With r2SCAN+U, we obtain for NiFeVO5 (space group C2/c) a density of 4.25 g/cm³ and an energy above competing phases of 42 meV/atom.
Calculations on wurtz-stannite Ag2HgGeS4 with r2SCAN+rVV10 yield a formation energy of -0.28 eV/atom.